Calculated properties

AlTaO4 [I41md] was studied in DFT (r2SCAN), where its magnetization M equals 0.0 μ_B/atom.
Within r2SCAN+rVV10, Sn2NbTe6 [P1] is found to have a formation energy from the elements of -0.3 eV atom⁻¹.
HfZrTi₂Mn₈ [P3m1] was studied in DFT (r2SCAN), where its mass per unit volume equals 7.29 g/cm3, its formation energy ΔEcp relative to the most competing phases equals 3 meV atom⁻¹, its E_coh per atom equals 4.09 eV atom⁻¹ and its D(EF) equals 0.54 per eV per atom.
Ba₃Mn₂As₂Te₂ [I4/mmm] was studied in hybrid DFT (HSE06), where its theoretical bandgap energy equals 1.3 eV.
Ge₃Se₇ [Cc] was studied in r2SCAN+rVV10, where its magnetization M equals 0.0 μ_B/atom.
Within r2SCAN+rVV10, Sc₂Te₃ [R3̄c] is found to have a magnetization M of 0.0 μ_B/atom.
Hf₅Ti₂B₂ [P2₁] was studied in DFT (r2SCAN), where its theoretical bandgap energy equals 0.0 eV.
Ga₆AlAs₇ [R3m] was studied in DFT (r2SCAN), where its volume per atom equals 23 Å³ per atom.